compound & symmetry & system & theory & remark & result \\
\hline
Föppl-structure lithium peroxide & - & neutral lithium vacancy defect (site 2 of 2), 32-atom simulation cell & PBEsol+D3(BJ) & - & M$_{tot}$ per cell 1 Bohr magnetons; maximum spin magnetic moment on a single atom 0.142 Bohr magnetons \\
Mo2GaC MAX phase & P63/mmc & neutral Mo vacancy, 32-atom cell & DFT-PBEsol & - & N(E) within ~0.4 eV of E$_F$ 0.537 states/eV per atom \\
Al$_3$Ni$_2$Co & P$\bar{3}$m1 & (10$\bar{1}$0) slab, 14.0 Å thin film & DFT-PBEsol & - & E$_{vac}$ − E$_F$ 4.48 eV \\
rhombohedral K$_4$ZnP$_2$ & R$\bar{3}$m & neutral P vacancy, 28-site supercell, all Δμ = 0 relative to the elemental phases & PBEsol+D3 & doubtful: it includes the strain energy of another functional's geometry & E$_{form}$ 2.76 eV \\
lanthanum orthoantimonate & Pbcn & (010) slab, 12.9 Å thin film & r2SCAN+D3(BJ) & - & E$_{surf}$ 1.19 J/m^2 \\
Al$_5$Ni$_4$Pt & P4/mmm & - & DFT-PBEsol & without LO-TO splitting & highest optical phonon frequency at Γ 370 cm-1 \\
Ga$_5$P$_2$As$_3$ & R3m & (11$\bar{2}$0) slab, 4.0 Å thin film & PBE+D3 & - & IP 5.25 eV \\
LiNbO3-type lithium tantalate & - & neutral lithium interstitial, 40-atom simulation cell & r2SCAN+D3(BJ) & doubtful & M$_{tot}$ per cell 0.000 Bohr magnetons; maximum spin magnetic moment on a single atom 0.000 Bohr magnetons \\
AlBN$_2$ & R3m & (11$\bar{2}$0) slab, 5.7 Å thin film & DFT-PBEsol & doubtful: the cells may differ in a second way, such as a distortion that only some of them made, so their differences needn't come from the stated change & electron affinity χ 2.69 eV \\
2H-barium cobaltite & P6$_3$/mmc & - & LAK & doubtful: it includes the strain energy of another functional's geometry & ΔE$_f$ -2.09 eV/atom \\
AgZrGe & I4/mmm & (001) slab, 7.2 Å thin film & DFT-PBEsol & - & N(E) within ~0.2 eV of E$_F$ 0.373 states/eV per atom \\
In2AlAs2Sb & Imm2 & - & DFT-PBEsol & - & unit-cell parameter a 4.284 Å; lattice parameter b 4.317 Å; length of lattice vector c 18.33 Å \\